First-principles data

compound	case	theory	remark	result
a Si dangling bond (backed by two O and one Si) near the interface of SiO2 on Si(001) (model 2)	0.9 Å into the amorphous SiO2 from interface 1, total charge 0, reaction: Si• + HCl → Si-Cl + H	HISS	one path at one site in one model; a route with other bond changes is lower; not checked against measurements	activation energy of the forward reaction 0.80 eV; activation energy for the reverse reaction, E_a,r 0.64 eV
near-interface V_O for SiO2 on the polar c-plane faces of 4H-SiC	5.2 Å into the amorphous SiO2 from interface 1, the Si face, (0001), of 4H-SiC against SiO2, total charge 0, reaction: Si-Si + H2O → Si-OH + H-Si	r2SCAN	one path at one site in one model; not checked against measurements	activation energy of the forward reaction 1.25 eV; activation energy for the reverse reaction, E_a,r 3.22 eV; ΔE = E_final − E_initial -1.97 eV
O vacancy in the vicinity of the a-InGaZnO4/a-SiO2 interface (model no. 2)	5.4 Å into the amorphous SiO2 from interface 1, total charge 0, reaction: Si-Si + HF → Si-F + H-Si	r2SCAN	one path at one site in one model; not checked against measurements	activation energy of the forward reaction 1.95 eV; activation energy for the reverse reaction, E_a,r 2.85 eV; ΔE = E_final − E_initial -0.90 eV